Simulation summary

PBEsol run on RhAu in P4/mmm finished: magnetic moment per atom = 0.13 μB/atom
r2SCAN run on Ti₃Cu₄ in I4/mmm, +0.5% strain applied along the [001] axis finished: magnetic moment per atom = 0.06 μB/atom
rVV10 run on MoVTe4 in P-6m2 finished: magnetic moment per atom = 0.16 μB/atom
PBEsol run on Ba₁₀LaEu in I4/mmm finished: magnetic moment per atom = 0.60 μB/atom
HSE06 run on SnVGe₂ in Pmc2₁, lattice fixed to that of SnSiGe₂ finished: magnetic moment per atom = 0.60 μB/atom
PBEsol+SOC run on VCo₂ in Immm finished: magnetic moment per atom = 0.41 μB/atom
HSE06 run on Co₃Ga₂Ge in Cmmm, [100], [001] shear strain component = +3.6% finished: magnetic moment per atom = 0.42 μB/atom
OFR2 run on NiCo₃ in Pm-3m finished: magnetic moment per atom = 1.42 μB/atom